{"formula": "Ta₂HfS₂Se₄", "sg": "P3m1, trigonal", "case": "at 3 GPa", "xc": "rev-vdW-DF2", "calculated bandgap [eV]": 0.00}
{"formula": "Xe", "sg": "Im-3m, cubic", "case": "+2.4% shear strain between [001] and [110]", "xc": "DFT-LDA", "calculated bandgap [eV]": 5.75, "lab value": "unstrained Xe (solid, Fm-3m): band gap 9.28 eV (exciton absorption spectrum)"}
{"formula": "Mo₂Co₃Si₄", "sg": "Imm2, orthorhombic", "case": "+3.6% biaxial strain in the (001) plane", "xc": "GGA-PBEsol", "calculated bandgap [eV]": 0.00}
{"formula": "ordered Ta₀.₅Nb₀.₅Rh₃", "sg": "P4/mmm, tetragonal", "case": "-4.5% biaxial strain in the (001) plane", "xc": "HSE06 hybrid DFT", "calculated bandgap [eV]": 0.00}
{"formula": "alpha-B", "sg": "R-3m, rhombohedral", "case": "-1.6% uniaxial strain along [11-20]", "xc": "TASK", "calculated bandgap [eV]": 1.31, "lab value": "unstrained B (phase not stated): band gap 1.5 eV (0 K)"}
{"formula": "Sc2TaCo", "sg": "Imm2", "case": "+1% biaxial strain in the (010) plane", "xc": "HSE06 hybrid DFT", "calculated bandgap [eV]": 0.00}
{"formula": "W₃B₄", "sg": "Immm, orthorhombic", "xc": "DFT-LDA", "calculated bandgap [eV]": 0.00}
{"formula": "Hf₂RuIr", "sg": "Fm-3m, cubic", "xc": "r²SCAN+rVV10", "calculated bandgap [eV]": 0.00}
{"formula": "ordered Al₀.₈Ga₀.₂P", "sg": "I-4, tetragonal", "case": "on the lattice of Al4GaAs5", "xc": "HSE06 hybrid DFT", "calculated bandgap [eV]": 2.49}
{"formula": "WPt6Ti5", "sg": "Cmmm", "case": "on the lattice of WRu6Ti5", "xc": "r²SCAN+D3(BJ)", "calculated bandgap [eV]": 0.00}
{"formula": "Y₂H₂FBr₃", "sg": "P3m1, trigonal", "xc": "HSE06+D3", "calculated bandgap [eV]": 4.77}
{"formula": "Sr₃MoO₆", "sg": "P2₁/c, monoclinic", "xc": "HSE06 hybrid DFT", "calculated bandgap [eV]": 3.69}